DFT results

| formula | symmetry | functional | magnetic moment [μ_B/atom] |
|---|---|---|---|
| orthorhombic LuPt | Cmcm, orthorhombic | PBE | 0.00 |
| hexagonal PbRe$_{47}$ | P-62m, hexagonal | r2SCAN | 0.00 |